Calculations on Ge3 S1 Se2 Sn1 Te1 (Pm) (1:1 superlattice) with rev-vdW-DF2 yield a hole mass (harmonic mean over directions) of 0.379 m_e.

Calculations on Cd3 S2 Se1 Te1 Zn1 (Pm) (2:2 superlattice) with DFT-PBE (remark: doubtful: the gap is so narrow that the bands may be inverted) yield a hole mass (harmonic mean over directions) of 0.191 m_e.

With DFT-PBEsol, we obtain for K2 Pt1 S2 (Immm) (remark: doubtful) a hole mass (harmonic mean over directions) of 1.368 m_e.

With PBEsol+SOC, we obtain for C3 Hf1 Si2 (P6$_{3}$mc) a hole mass (harmonic mean over directions) of 0.535 m_e.

Calculations on Ge2 Mg1 N4 Sn1 (Cm) with DFT-r2SCAN yield a hole mass (harmonic mean over directions) of 0.863 m_e.

Calculations on Cd1 S1 Se1 Zn1 (P$\bar{4}$m2) (2:2 superlattice) with DFT-PBE yield a hole mass (harmonic mean over directions) of 0.246 m_e.

With DFT-PBEsol, we obtain for Cd1 Mg1 Te2 (P$\bar{4}$m2) a hole mass (harmonic mean over directions) of 0.277 m_e.

Calculations on K1 La1 O6 Ti2 (Pmm2) with optB88-vdW (remark: doubtful) yield a hole mass (harmonic mean over directions) of 1.415 m_e.

With DFT-r2SCAN, we obtain for Cd1 Hg1 Mg1 Te3 (Imm2) a hole mass (harmonic mean over directions) of 0.228 m_e.

With DFT-PBEsol, we obtain for Cd3 Se2 Te2 Zn1 (Pm) a hole mass (harmonic mean over directions) of 0.155 m_e and a highest zone-centre vibration of the computed cell of 205.5 cm⁻¹.

Calculations on PdBrCl (P2/c) (2 + 2 superlattice) with DFT (LDA) (remark: doubtful: the gap is so narrow that the bands may be inverted) yield a hole mass (harmonic mean over directions) of 1.429 m_e.

With DFT-PBEsol, we obtain for As1 Mg3 P1 (P3m1) (1:1 superlattice) a hole mass (harmonic mean over directions) of 0.233 m_e, a shear modulus (Hill average) of 26.75 GPa, a Young's modulus (Hill average) of 69.90 GPa, a highest zone-centre vibration of the computed cell of 322.5 cm⁻¹, a Poisson's ratio (Hill average) of 0.307 and a longitudinal speed of sound in a polycrystal of 5.698 km/s.

With DFT-PBEsol, we obtain for Mg3 S1 Se5 Zn3 (Cm) (1:1 superlattice) a hole mass (harmonic mean over directions) of 0.403 m_e.

With rVV10, we obtain for SnGeSeS (Pm) a hole mass (harmonic mean over directions) of 0.421 m_e.

With DFT (LDA), we obtain for LiAgPdO2 (Imm2) a hole mass (harmonic mean over directions) of 0.753 m_e.

Calculations on ZrSnSe4 (P3m1) with PBE+D3(BJ) (remark: doubtful) yield a hole mass (harmonic mean over directions) of 0.539 m_e.

Calculations on Cl1 Cs1 I2 Sn1 (P4/mmm) with DFT-PBE yield a hole mass (harmonic mean over directions) of 0.063 m_e.

With DFT (LDA), we obtain for Br1 Cs2 I1 (P4/mmm) (1:1 superlattice) a hole mass (harmonic mean over directions) of 0.738 m_e.

Calculations on rock-salt SrSe (Fm-3m) with DFT-PBE yield a hole mass (harmonic mean over directions) of 0.431 m_e.

With DFT-PBE, we obtain for GeSi2C3 (P63mc) a hole mass (harmonic mean over directions) of 0.573 m_e.

Calculations on Al2 In2 S1 Se3 (P3m1) with PBE+D3(BJ) yield a hole mass (harmonic mean over directions) of 0.339 m_e.

With DFT-r2SCAN, we obtain for Bi1 O6 Pb2 Ta1 (Amm2) a hole mass (harmonic mean over directions) of 0.626 m_e.

With DFT (LDA), we obtain for Ge4 S1 Se1 Te2 (Pm) a hole mass (harmonic mean over directions) of 0.229 m_e.

Calculations on rock-salt calcium selenide with PBE+rVV10L yield a hole mass (harmonic mean over directions) of 0.392 m_e.